First-principles data

| compound | system | functional | remark | result |
|---|---|---|---|---|
| 2H-WS2 (P63/mmc) with Cl on 2.08% of the S sites (7.7×10²⁰ cm⁻³) | bulk layered crystal, periodic array of neutral dopants, at the undoped r2SCAN+rVV10 lattice, site symmetry 3m, no spin-orbit coupling | r²SCAN on r²SCAN+rVV10 geometries | not checked against measurements; another form is close in energy, and other methods may prefer it; one dopant per cell can't show mixed charge states | free electrons per dopant 1 |
| (2×2) reconstruction of clean InP(111)A | reaction Sb(CH3)3(g) → Sb(CH3)2* + CH3* (dissociative adsorption; Sb(CH3)2 goes to the P atom and CH3 to the In atom) at two bonded surface atoms (bare In and bare P), 1.80 nm² surface cell | HSE06-D3(BJ)//r²SCAN+rVV10 | not checked against measurements | adsorption energy prior to reaction, negative for binding -0.96 eV; reaction energy relative to the separated reactants -0.32 eV; reaction energy relative to the separated reactants, product at the best site found -0.98 eV |
| pristine (111) facet of Al | ordered monolayer of the alcohol C18H38O (R-OH → RO* + ½ H2, R = octadecyl), packing density 4.15 molecules/nm², 2 per supercell | optB88-vdW on rev-vdW-DF2 geometries | not checked against measurements; noisy by about 0.05 eV | WF of the uncoated surface 4.21 eV |
| the gas-phase protolysis GeCl4 + H2O2 → GeCl3OOH + HCl | - | PBE0-D3(BJ)//ωB97X-D3(BJ) | - | enthalpy of reaction at 298 K 35.1 kJ/mol |